DFT results

compound; case; method; remark; dopant segregation energy (interface minus Si bulk) [eV]; E_seg (relative to bulk Ti5Si3) [eV]; ΔE for impurity transfer (bulk Si → bulk Ti5Si3) [eV]
N in place of Si at the interface of Ti5Si3(10-11) on Si(001); 1.69×10¹⁴ per cm²; DFT-r2SCAN; "another sort of site lies lower; the contact is strongly strained; an idealized interface; this method failed its lab check"; -4.53; -3.57; -0.96